First-principles data

| Formula | System | Method | Remark | ⁹¹Zr quadrupole coupling constant CQ [MHz] |
|---|---|---|---|---|
| baddeleyite (ZrO₂) | Al–Ta defect pair (Al(Zr)–Ta(Zr)), charge -1, spin 1/2, about C1 symmetry, nucleus: Zr with 7 O at 2.06 to 2.34 Å, 3.24 Å from the atom with the most spin | PBEsol on HSE06 geometries | not checked against measurements | 21.5 |